Q: What does r2SCAN meta-GGA give for Al6CoFe5 in No. 10?
A: The mean atomic volume is 12 Å^3/atom.

Task: estimate the r2SCAN+DMFT at 600 K with a fixed double counting, paramagnetic result for V13Rh3 in Pm-3m (double counting: fixed, bands: r2scan, kelvin: 600).
Answer: DMFT bandgap Eg in the PM phase 0.0 eV, DMFT mass enhancement 1.21, DMFT Sommerfeld coefficient per mole of formula units 18.2 mJ/(mol K²), local magnetic moment at long times in dynamical mean-field theory 0.13 μ_B and instantaneous local moment from dynamical mean-field theory 1.852 μ_B